Simulation summary

With r²SCAN, we obtain for Zr4AuIn3 [P4/mmm, tetragonal] a modulus of rigidity of 53 GPa and a tensile modulus of 136 GPa.
Calculations on LaGdO2 [R-3m] with r²SCAN yield an elongation of the Wulff shape of 1.02, a flatness of the Wulff construction of 1, a mean surface energy of the equilibrium morphology of 1.03 J/m², an E_form (5 nm NP) of -2.930 eV/atom and a sphericity of the equilibrium crystal shape of 0.933.
Calculations on Ag2HgSnTe3S [P1, triclinic] (elements: metals) with r²SCAN+rVV10 yield a minimum site-exchange energy of two unlike atoms of 0.16 eV.
With r²SCAN, we obtain for Mg3ZnTe4 [P-43m, cubic] a volume of 32.5 Å^3/atom.
Calculations on Ti8N5 [R-3m] with r²SCAN yield a volume of 11.5 Å^3/atom.
Calculations on K3BiAs6Se12 [P-3, trigonal] with HSE06 yield a calculated smallest direct gap of 2.14 eV and a calculated band gap in the presence of spin-orbit coupling of 1.88 eV.
With PBEsol, we obtain for NP-LaPtSn a crystallographic density Dx of 10.72 g cm⁻³, a decomposition energy (negative if stable) of 26 meV atom⁻¹ and a DOS at EF of 0.76 per eV per atom.
With r²SCAN, we obtain for CdZnSeS [R3m, rhombohedral] a volume of 23.9 Å^3/atom.
With HSE06, we obtain for Ag2MgSnTe4 [I-42m, tetragonal] a calculated smallest direct gap of 0.82 eV and a calculated band gap in the presence of spin-orbit coupling of 0.59 eV.
Calculations on the (010) facet of Ag2CdSiSe2S2 [Pc, monoclinic] with r²SCAN yield a surface energy γ of 0.24 J/m².
Calculations on the (001) facet of SnGeS2 [Pmc21, orthorhombic] with r²SCAN+rVV10 yield a surface energy γ of 0.29 J/m².
With r²SCAN+U, we obtain for Ho8Cr7SbO32 [I222] an incompressibility of 144 GPa.
With r²SCAN+rVV10, we obtain for BaCu2BiSb [P4/nmm, tetragonal] a crystallographic density Dx of 8.17 g cm⁻³, a decomposition energy (negative if stable) of 23 meV atom⁻¹, a cohesive energy Ec of 3.67 eV/atom and a DOS at EF of 0.31 per eV per atom.
With HSE06, we obtain for KAuO [I4/mmm, tetragonal] a calculated smallest direct gap of 3.03 eV.
Calculations on Cs2KSbCl6 [Fm-3m, cubic] with r²SCAN+rVV10 yield a volume of 34.2 Å^3/atom.
Calculations on Y2V3O9 [P21, monoclinic] with r²SCAN+U yield a magnetic moment per atom of 0.21 Bohr magnetons per atom.
With r²SCAN, we obtain for Hf2ReGa [P4/mmm, tetragonal] a modulus of rigidity of 95 GPa and a tensile modulus of 239 GPa.
With r²SCAN, we obtain for Pt5Cu [Cmmm, orthorhombic] an elongation of the Wulff shape of 1.03, a flatness of the Wulff construction of 1.01, a mean surface energy of the equilibrium morphology of 1.823 J/m², an E_form (5 nm NP) of 0.120 eV/atom and a sphericity of the equilibrium crystal shape of 0.93.
Calculations on KBiO2 [C2/c] with DD-r²SCANH with spin-orbit coupling yield a difference between the lowest direct and fundamental band gaps (E_dir − Eg) in DD-r2SCANH of 0.00 eV.
With r²SCAN, we obtain for Zr6Ni16Al7 [Fm-3m, cubic] an enthalpy of formation of -0.62 eV/atom.
With r²SCAN+rVV10, we obtain for Sn5S6 [C2/m, monoclinic] a modulus of rigidity of 22 GPa and a tensile modulus of 56 GPa.
Calculations on LaCuOTe [P4/nmm, tetragonal] with a search for surface states (r²SCAN+rVV10) yield a calculated surface Eg with a semi-local functional of 1.12 eV.
With r²SCAN, we obtain for LaNi5Ge3 [Cmcm, orthorhombic] a volume of 14.8 Å^3/atom.
Calculations on Mg2InSbN4 [Pmn21, orthorhombic] with HSE06 yield a volume of 13.8 Å^3/atom.
Calculations on LaTa2N4 [Cmcm, orthorhombic] with r²SCAN yield a volume of 12.4 Å^3/atom.
Calculations on the (021) facet of Sc5Te3 [Pnma, orthorhombic] with r²SCAN yield a surface energy γ of 0.74 J/m².
With LDA, we obtain for ZrZn3 [P63/mmc, hexagonal] a modulus of rigidity of 49 GPa and a tensile modulus of 129 GPa.
With r²SCAN+rVV10, we obtain for the (221) surface of Ag2CdGeTe3Se [Cm] a surface energy γ of 0.40 J/m².
Calculations on Sc3AlN [Pm-3m] with r²SCAN+rVV10 yield a crystallographic density Dx of 3.44 g cm⁻³, a decomposition energy (negative if stable) of -80 meV atom⁻¹, a cohesive energy Ec of 5.46 eV/atom and a DOS at EF of 0.48 per eV per atom.
With RPBE, we obtain for the (013) facet of Sc3As2 [Pnma, orthorhombic] (remark: on (013), with the saddle 0.12 eV below the gas) an activation barrier Ea for dissociating gaseous NH3 on the surface, calculated with the RPBE functional of 0.00 eV.
Calculations on NbNi15Si24 [P3m1, trigonal] with r²SCAN yield an enthalpy of formation of -0.32 eV/atom.
With r²SCAN, we obtain for Sr2CuO2Se [P4/mmm] a largest atomic magnetic moment of 0.49 Bohr magnetons, a magnetization of 0.00 T and an energy by which FM order is favored over the best competing order of -67 meV per magnetic atom.